Simulation summary

Formula; System; Method; Remark; Result
cleavage of the Si–N bond of the silicon nitride cluster model SiF₃-NHSiH₃ by HF in aqueous solution; microsolvated with 1 extra H2O, 1 mol·L⁻¹ etchant, associative (via adduct); DLPNO-CCSD(T)/CBS//B3LYP-D4 plus ωB97M-V/SMD solvation; "this method missed its lab check; rough, as its top isn't a saddle; ωB97M-V's Si-N barriers are far below those from measured etch rates"; "Gibbs energy barrier at 25 °C (largest rise from the reactants or any minimum reached first) 56.3 kJ/mol; log10 of the Eyring rate per bond in s⁻¹ (25 °C, 1 mol/L of etchant) 2.9"
wet-etch scission of the Si-Si bond of the boron-doped silicon model cluster SiF₃-SiH₂BH₃⁻ by OH⁻; 3 additional explicit H₂O, etchant at 1 mol L⁻¹, associative reaction path; LC-ωPBE-D3(BJ)/SMD//B3LYP-D4; "this method missed its lab check; continuum solvation is poor at so high a charge"; "Gibbs energy barrier at 25 °C (largest rise from the reactants or any minimum reached first) 139.7 kJ/mol; log10 of the Eyring rate per bond in s⁻¹ (25 °C, 1 mol/L of etchant) -11.7"
Si–N bond cleavage in Si(NHSiH₃)(OH)₂-NHSiH₃ (a silicon nitride cluster model) by OH⁻ with N(CH₃)₄⁺ in aqueous solution; 3 additional explicit water molecules, 1 M preassociated etchant, associative pathway; LC-ωPBE-D3(BJ)/SMD//B3LYP-D4; "this method missed its lab check; ωB97M-V's Si-N barriers are far below those from measured etch rates"; "Gibbs energy barrier at 25 °C (largest rise from the reactants or any minimum reached first) 58.2 kJ/mol; log10 of the Eyring rate per bond in s⁻¹ (25 °C, 1 mol/L of preassociated etchant) 2.6"
aqueous cleavage of the Si-N bond of Si(OPO(OH)2)(OH)2-NHSiH3 (a cluster model of nitride in phosphoric acid) by HO2⁻ (keeping its O-O bond); 3 additional explicit H₂O, etchant at 1 mol L⁻¹, associative reaction path; PBE0-D3(BJ)/SMD//B3LYP-D4; "this method missed its lab check; ωB97M-V's Si-N barriers are far below those from measured etch rates"; "Gibbs energy barrier at 25 °C (largest rise from the reactants or any minimum reached first) 57.7 kJ/mol; log10 of the Eyring rate per bond in s⁻¹ (25 °C, 1 mol/L of etchant) 2.7"